First-principles data

With PW91, we obtain for Al₆P₃As₂Sb (space group P3m1, #156) a mh* (harmonic average over directions) of 0.283 m_e.

With r2SCAN, we obtain for TiSn₂Si₃O₁₂ (space group P2, #3) (+2% biaxial strain in the (100) plane) (remark: doubtful) a mh* (harmonic average over directions) of 5.898 m_e.

Calculations on Cs₂PtC₂ (space group P-3m1, #164) (-2.25% biaxial strain in the (10-10) plane, other dimensions held) with r2SCAN (remark: doubtful) yield a mh* (harmonic average over directions) of 0.308 m_e.

With LDA, we obtain for ordered CdS₀.₅Se₀.₅ (space group Pm, #6) (-1.5% uniaxial strain along [100]) a mh* (harmonic average over directions) of 0.196 m_e.